TiV5Sb2 [P-4m2, No. 115] by r2SCAN meta-GGA -> density of states within about 0.2 eV of the Fermi level 0.978 states/eV per atom
KBeBr3 [Cmc21, No. 36] by DFT (PBEsol) -> theoretical band gap 4.2 eV
1T-hafnium disulphide, +2.4% shear strain between [1-100] and [11-20] by rev-vdW-DF2 -> energy relative to the unstrained cell 2.332 meV/atom, shear stress 1.393 GPa
Mo2CuRh [P4/mmm, No. 123], on the lattice of Mo2IrRh by r2SCAN meta-GGA -> mean distance to the nearest neighbour 2.741 Å, mean distance from the Cu site to its 12 nearest neighbours 2.744 Å